## Ru3Ga (space group P63/mmc, No. 194)
LAK results
remark: doubtful: the average over energy may be far from the value at the Fermi level itself, and can even change the other way
DOS near EF (about ±0.4 eV): 1.302 states/eV per atom

## D019 Ti3Sn (space group P63/mmc, No. 194), (0001) surface plane, film 4.7 angstroms in thickness
DFT-PBEsol results
work function Φ: 4.3 eV